Computed values

## α-cristobalite SiO2(101) with 4.9 single silanols per nm², band of the C-H stretch of CH bonded to two C and Mg (5 modes per cell) at the reacting site after the step O-SiMe3* + MgCp2 → O-Mg(C5H5)* + Si(C5H5)Me3 (earlier: SiMe3(NMe2) binds at O-H and loses NMe2 as HNMe2), 1.6 nm² cell
PBEsol results
remark: the product may have lower forms
mean length of the stretching bonds: 1.092 Å